First-principles data

iPrOH adsorbed on amorphous SiO2 with 4.1 F per nm², molecular adsorbate, areal density 0.69 nm⁻²
functional: r²SCAN+rVV10
remark: one small patch, and a learned potential made the glass; the surface is metastable, as it has a lower form
shortest nonbonded distance from adsorbate H to surface F: 2.12 Å

C2H6 adsorbed on fluorinated α-Al2O3(0001), with 15.3 bridging F per nm², coverage 0.73 per nm², intact
functional: r²SCAN+rVV10
shortest nonbonded distance from adsorbate H to surface F: 2.59 Å
largest change in C-H bond length on adsorption: 0.001 Å
largest change in C-C bond length on adsorption: 0.001 Å

Hf(NEt2)4 adsorbed on β-Si3N4(0001) with 6.0 F and 6.0 NH per nm², molecular adsorbate, areal density 0.67 nm⁻²
functional: r²SCAN+rVV10
shortest nonbonded distance from adsorbate H to surface F: 2.30 Å